DFT results

A15 IrNb3, point defect Pd_Nb, sublattice concentration 1/24 by r2SCAN (remark: doubtful) → substitutional energy 0.63 eV
Cr5TlSe8 (P-1), vanadium substitutional on Cr (site 1 of 3), sublattice concentration 1/10 by r2SCAN → substitutional energy -0.23 eV
Sn7Ru5 (I4mm), point defect Si_Sn (site 3 of 3), sublattice concentration 1/21 by r2SCAN+SOC (remark: doubtful: it includes the strain energy of another functional's geometry) → substitutional energy -0.08 eV
Ag2TeSe4 (Pbam), point defect Sb_Se (2-fold site), sublattice concentration 1/16 by r2SCAN+SOC (remark: doubtful: it includes the strain energy of another functional's geometry) → substitutional energy -0.44 eV
TiMoCN (P-3m1), Sn substituting for Ti (next to 6 N), 1 in 8 by HSE06 → substitutional energy 6.43 eV
Al2CaBa2P4 (P-1), point defect Lu_Ca, sublattice concentration 1/4 by PET-OMat-S (machine-learned potential) → substitutional energy -0.48 eV
δ-Ni2Al3 (P-3m1), point defect Ge_Ni, sublattice concentration 1/12 by r2SCAN → substitutional energy 2.05 eV
ScGe2 (Cmcm), point defect Ga_Ge (next to 2 Ge and 6 Sc), sublattice concentration 1/36 by r2SCAN → substitutional energy 0.29 eV
thortveitite-type Mn2P2O7 (C2/m), point defect Bi_Mn, sublattice concentration 1/8 by HSE06 (remark: not the ground state; doubtful: it includes the strain energy of another functional's geometry) → substitutional energy 4.07 eV
MgCd2Zn3S6 (P3m1), Cl substituting for S (site 3 of 6), 1 in 24 by PBEsol → substitutional energy 0.85 eV
SrMg2PtGe (I4mm), Ag substituting for Mg, 1 in 10 by PBEsol → substitutional energy 0.66 eV
La8Ge5Bi (I-4), point defect Si_Ge (site 1 of 2), sublattice concentration 1/10 by LDA (remark: doubtful: it includes the strain energy of another functional's geometry) → substitutional energy 0.43 eV
Zr2Si2TeSe (P4mm), point defect As_Si, sublattice concentration 1/8 by PBEsol (remark: doubtful: it relaxed to a cell whose proportions differ from the given one's by over 8%) → substitutional energy -0.01 eV
gahnite (Al2ZnO4), point defect As_Zn, sublattice concentration 1/4 by HSE06 → substitutional energy 5.38 eV
famatinite Cu3SbS4 (I-42m), Zr substituting for Sb, 1 in 4 by r2SCAN+SOC (remark: doubtful: it includes the strain energy of another functional's geometry) → substitutional energy -4.03 eV
delafossite CuInO2 (R-3m), Zn substituting for In, 1 in 7 by SevenNet-0 (machine-learned potential) → substitutional energy 0.91 eV
fluorite-type Al2Pt, point defect Fe_Pt, sublattice concentration 1/16 by r2SCAN → substitutional energy 3.21 eV
RhRuHf2 (Fm-3m), point defect Fe_Rh, sublattice concentration 1/8 by AM05 (remark: doubtful: it includes the strain energy of another functional's geometry) → substitutional energy 0.97 eV
Ga2V3N (P4132), point defect C_N, sublattice concentration 1/4 by mBEEF (remark: doubtful: it includes the strain energy of another functional's geometry) → substitutional energy 1.17 eV
Si (P21/m), point defect Ga_Si (site 6 of 9), sublattice concentration 1/36 by LDA (remark: doubtful: it includes the strain energy of another functional's geometry) → substitutional energy 0.76 eV
VNb2TaN4 (Pmm2), point defect Ti_Ta, sublattice concentration 1/4 by r2SCAN → substitutional energy -0.52 eV
CoPd3Si4 (Pm), Au substituting for Co, 1 in 4 by r2SCAN → substitutional energy 1.34 eV
In2SrBa2As4 (P-1), point defect Sb_As (3-fold site), sublattice concentration 1/16 by PBEsol → substitutional energy 0.31 eV
AlGa5P2Sb4 (P3m1), point defect Cd_Al, sublattice concentration 1/4 by r2SCAN → substitutional energy 0.82 eV